DFT (PBE) gives TiCoRu3Si10 (R3m, rhombohedral) an E_f of -0.3 eV/atom.

PW91 predicts that ZrTiPtSe6 (R3, rhombohedral) (remark: doubtful: it includes the strain energy of another functional's geometry) has an E_f of -0.9 eV/atom.

PET-MAD-S 1.6 (machine-learned potential) predicts that GaAlBN3 (P3m1, trigonal) has an E_f of -0.9 eV/atom.

DFT (PBEsol) gives In6Te7 (P2_1/m, monoclinic) an E_f of -0.2 eV/atom.

DFT (PBEsol) predicts that InAlSbAs (P3m1, trigonal) has an E_f of -0.1 eV/atom.

DFT (PBEsol) predicts that IrV2NbO8 (Cmmm, orthorhombic) has an E_f of -2.2 eV/atom.

DFT (PBE) predicts that CuZn2ScSe4 (I-42m) has an E_f of -0.8 eV/atom.

DFT (PBE) predicts that ZrSiO4 (P2, monoclinic) (remark: doubtful: it includes the strain energy of another functional's geometry) has an E_f of -2.9 eV/atom. Experimentally, ZrSiO4 (zircon, I41/amd) has a formation enthalpy of -2033.4 kJ/mol (298 K).

DFT (PBE) gives SnGe2SiO8 (P2, monoclinic) an E_f of -1.8 eV/atom.

PBE+D3 gives MgZnO2 (P3m1) (P3m1 order with 17% unlike pairs) (remark: doubtful: it includes the strain energy of another functional's geometry) an E_f of -2.2 eV/atom.

DFT (PBEsol) gives SnSi4 (R3m) an E_f of 0.1 eV/atom.

DFT-LDA gives CdCu5O6 (Cm) (remark: doubtful) an E_f of -0.7 eV/atom.

r2SCAN meta-GGA predicts that HfWC2 (P3m1, trigonal) (remark: doubtful: it includes the strain energy of another functional's geometry) has an E_f of -0.1 eV/atom.

WC gives InScO3 (R3c, rhombohedral) (remark: doubtful: it includes the strain energy of another functional's geometry) an E_f of -2.7 eV/atom.

vdW-DF-C09 gives an ultrathin sheet of Hf3SnS8 an E_f of -1.4 eV/atom.

PBE+D3(BJ) predicts that MgB2H8 (P-3m1, trigonal) has an E_f of -0.1 eV/atom.